Calculated properties

formula, system, functional, remark, quadrupole coupling C_Q of ¹¹⁵In [MHz], field-gradient asymmetry η
amorphous InGaZnO4 (cooled at 270 K/ps), "In atom (bonded to 5 O; 3.90 Å from the defect) at an O vacancy holding one H (charge +1; as H on metal; the missing O was bonded to 1 In and 2 Ga; nearest metals Ga at 1.8 Å, Ga at 2.0 Å, In at 2.5 Å, In at 3.2 Å and Zn at 3.2 Å)", DFT (r2SCAN), "such values missed their lab check, which had only other elements; a learned potential made the glass; includes a lasting rearrangement of the glass", -255, 0.69